monoclinic C₆H₂Cl₂O₄ (No. 14), at 1.5 GPa; DSH; calculated band gap: 3.0 eV
monoclinic LuTaSe₄ (No. 13), +5.4% shear strain between [001] and [010]; PBEsol; calculated band gap: 0.5 eV
tetragonal Co₂Ag₃Al₃ (No. 123), at 5 GPa; HSEsol; calculated band gap: 0.0 eV
monoclinic Sn₂SSeTe₂ (No. 5), C2 order with 50% unlike pairs; B3PW91; calculated band gap: 1.5 eV
tetragonal Sc₂Pb (No. 129); HSE06; calculated band gap: 0.0 eV
monoclinic Bi₂WO₆ (No. 12), -3% uniaxial strain along [010]; PBEsol; calculated band gap: 1.9 eV
orthorhombic SrMgSn₂Se₄ (No. 74), Imma order with 62% unlike pairs; HSE06; calculated band gap: 0.2 eV
tetragonal PbCoS₂ (No. 129), no spin; HSEsol; calculated band gap: 0.0 eV
cubic Hf₂Zr₆ON (No. 225), -0.5% uniaxial strain along [110]; AM05; calculated band gap: 0.0 eV
trigonal Cs₂RhF₆ (No. 164); LDA; calculated band gap: 0.0 eV
tetragonal CSe₂ (No. 136); evGW0@r2SCAN; calculated band gap: 4.4 eV
ZrMoSnS6 (P3m1); r2SCAN+rVV10; calculated band gap: 0.0 eV
hexagonal Ba₂PdNiSb₂ (No. 187), -1.2% biaxial strain in the (0001) plane; HISS; calculated band gap: 0.0 eV
rhombohedral Sc₄IrPt₂Zn (No. 166); HSE06; calculated band gap: 0.0 eV
triclinic CsAuS₂O₈ (No. 2); HSE06; calculated band gap: 3.6 eV
tetragonal W₅Ge₃ (No. 140); SG4; calculated band gap: 0.0 eV